The band of the antisymmetric N-C stretch of CH3 bonded to N (2 modes per cell) at the reacting site after the step Hf-O-H* + Hf(NMe2)4 → Hf-O-Hf(NMe2)3* + HNMe2 (earlier: HfCl4 binds at O-H and loses Cl as HCl, then H2O replaces the grafted group's Cl with OH, releasing HCl (three times)) on hydroxylated α-cristobalite SiO2(101) (single silanols, 4.9 OH/nm²) (cell covering 1.6 square nanometres) was studied in r²SCAN+rVV10 (remark: the product may have lower forms), where its avg. bond length (stretching bonds) equals 1.449 Å and its Cartesian IFC between the bonded atoms in the bond direction equals 20.4 eV/Å².